Calculated properties

Task: estimate the rMS-RPBEl result for Bi substituting for Mn in L12 MnPt3 (Pm-3m) (1 in 8).
Answer: spin polarisation near the Fermi level 23.02 %, net spin moment of the cell 30.73 μB and largest spin moment on one atom 3.982 μB

Task: estimate the LDA result for the point defect Nb_W (site 2 of 2) in W3Cr2N5 (P-6m2, no. 187) (substitution level 1/12).
Answer: density of states within about 0.4 eV of the Fermi level 0.655 states/eV per atom

Q: What does AM05 give for Ba2Au6SiGe (P4mm) (remark: doubtful: it includes the strain energy of another functional's geometry)?
A: The formation energy is -0.54 eV/atom.

Q: What does HSE give for a (110)-oriented Zr8N3O2 surface (C2/m, no. 12) (film 11.0 angstroms in thickness) (remark: doubtful: it includes the strain energy of another functional's geometry)?
A: The surface energy is 1.90 J/m2.